Computed values

[r2SCAN+rVV10] In4Al2B2Sb5As3 [Imm2] (remark: doubtful: it includes the strain energy of another functional's geometry): energy of mixing from In2AlBAs4 and In2AlBSb4 in the Amm2 structure = 63.65 meV/atom